First-principles data

pristine ruthenium (0001) substrate, Ru atom (in O3Ru; bonded to 3 O, and to 2 Ru of the surface) of the adsorbed product of the step RuO4 → RuO3* + O*, surface coverage 0.99 nm⁻² / RPBE ΔSCF on r2SCAN+rVV10 geometries (remark: its lab check passed, but had no case like this; the product may have lower forms; less sure for a transition metal in a compound) / EB(Ru 3d5/2) (EF = 0, calibrated to one experimental line): 281.47 eV / Ru 3d5/2 BE shift from the substrate signal: 1.48 eV
clean RuAl(110) slab, surface Ru atom (bonded to 6 Al and 4 Ru, and to C and Al of the adsorbate; 0.2 Å above the adsorbate-free surface's top heavy atom) beside intact adsorbed AlMe2(OiPr), surface coverage 1.00 nm⁻² / r2SCAN ΔSCF on r2SCAN+rVV10 geometries (remark: its lab check passed, but had no case like this; its calibration, in a metal, may not carry over; at best metastable, as a reacted form is lower) / EB(Ru 3d5/2) (EF = 0, calibrated to one experimental line): 278.86 eV